Computed values

## AuCu4Pd3 (Pmm2), -3% uniaxial strain parallel to [001]
DFT-PBEsol results
volume per atom: 13.2 Å³/atom

## GaGeHSr (P3m1)
PET-OMAD-S (machine-learned potential) results
lowest Γ-point phonon frequency excluding acoustic modes (imaginary reported as negative): 113.3 1/cm

## B2CoFe (Pmc2_1), (001) biaxial strain, ε_∥ = -3.6%, ε_⊥ = 0
DFT-PBEsol results
mean density of states in a window of roughly ±0.2 eV centred on E_F: 0.558 states/eV per atom
spin polarization P close to the Fermi level: -53.31 %
largest atomic spin magnetic moment: 0.951 μB
mean biaxial stress (tension positive): -32.91 GPa

## AlGa2O6Sc (R3)
WC results
formation energy per atom: -2.74 eV atom⁻¹